At the TASK level, Ti<sub>2</sub>Pd<sub>2</sub>GaBi (110) in I-42d (4.3-Å-thick slab) shows an ionisation energy of 3.93 eV.
At the GGA-PBEsol level, a neutral Se vacancy (V<sub>Se</sub>) (next to 3 In and 1 Mg) in MgIn<sub>5</sub>Se<sub>8</sub> in I-4m2 (supercell of 28 atoms) shows a density of states within about 0.4 eV of the Fermi energy of 0.211 states/eV per atom.